Calculated properties

Ru3MoTa2Si3 (space group Amm2, no. 38), on the lattice of Zr2MoRu3Si3 by DFT (r2SCAN) => mean distance to the nearest neighbour 2.541 Å, mean distance from the Ta site to its 11 nearest neighbours 2.849 Å
SnVSe4, sheet by DFT (PBEsol) => mean distance to the nearest neighbour 2.522 Å, height between the outermost atoms 3.120 Å, lattice constant a 3.476 Å, lattice constant b 6.578 Å, mean distance from the V site to its 6 nearest neighbours 2.494 Å